DFT results

formula  space group  system  method  remark  result
BaPt4In6  P-6m2  Pb substituting for In (12-fold site), 1 in 18  DFT-r2SCAN  -  cell length a 7.880 Å; c lattice constant 4.435 Å; average distance from the dopant site to its 12 nearest neighbors 3.190 Å; ΔV/V (per-atom volumes) 0.686 %
In4Ga2As3Sb3  P1  neutral In vacancy (site 3 of 4), supercell size: 36 atoms, reference: pure elements  DFT-r2SCAN  doubtful  formation enthalpy 3.24 eV
Hf3VAl2C2  P3m1  -  SG4  -  theoretical band-gap energy 0.00 eV
delafossite YCuO2  R-3m  O-site H, 1/14 substitution  DFT-HSE06  doubtful  total spin moment per cell 0.250 μ_B; largest local spin magnetic moment μ_spin 0.016 μ_B
Sr5Ca2  C2/m  (010) surface, 8.7 Å thick layer  PET-OMAD-S (machine-learned potential)  -  surface energy σ 0.35 J/m^2
CoPd3  I4/mmm  (100) surface, 7.6 Å film  DFT-PBEsol  -  WF 5.06 eV
La8Ge3Se5  R-3m  Cl substituting for Se (site 1 of 3), 1 in 10  DFT-r2SCAN  -  cell length a 8.753 Å; c lattice constant 21.38 Å; average distance from the dopant site to its 6 nearest neighbors 3.123 Å; ΔV/V (per-atom volumes) -0.542 %
LiHFeAsO5  P-1  Li-site Pb, 1/4 substitution  DFT-PBEsol  not the ground state  total spin moment per cell 19 μ_B; largest local spin magnetic moment μ_spin 3.872 μ_B